Computed values

| Formula | Space group | Functional | Site moments (Cu) [μB] |
|---|---|---|---|
| C₈H₂₀Cl₄CuN₂O₄ | P2₁/c, no. 14 | r²SCAN+rVV10 | 0.58 |